Computed values

In3GaP4 in P-43m, #215 by G0W0 from r²SCAN, with spin-orbit coupling where it matters, at 300 K → density-of-states mass of the holes by G0W0 0.96 mₑ
phoenicochroite (basic lead chromate) by G0W0 from r²SCAN, with spin-orbit coupling where it matters, at 300 K → density-of-states mass of the holes by G0W0 4.47 mₑ
Ag2CdSnTe4 in I-42m by G0W0 from r²SCAN, with spin-orbit coupling where it matters, at 300 K → density-of-states mass of the holes by G0W0 0.36 mₑ
Ca3Al3NbSi2O14 in P321, #150 by G0W0 from r²SCAN, with spin-orbit coupling where it matters, at 300 K → density-of-states mass of the holes by G0W0 8.47 mₑ
K4Hf5O12 in P-3m1 by G0W0 from r²SCAN, with spin-orbit coupling where it matters, at 300 K → density-of-states mass of the holes by G0W0 3.13 mₑ
La3AlO6 in R-3 by G0W0 from r²SCAN, with spin-orbit coupling where it matters, at 300 K → density-of-states mass of the holes by G0W0 14.75 mₑ
AgCd2GaS4 in Pmn21, #31 by G0W0 from r²SCAN, with spin-orbit coupling where it matters, at 300 K → density-of-states mass of the holes by G0W0 1.33 mₑ
dilead molybdate in C2/m, #12 by G0W0 from r²SCAN, with spin-orbit coupling where it matters, at 300 K → density-of-states mass of the holes by G0W0 4.51 mₑ